Simulation summary

## Cl⁻ formation from gaseous ZnCl(OH) by electron-induced ion-pair dissociation, leaving Zn(OH)⁺
PBE0-D3(BJ)//ωB97X-D3(BJ) results
remark: not checked against measurements
thermodynamic threshold energy at 0 K: 9.62 eV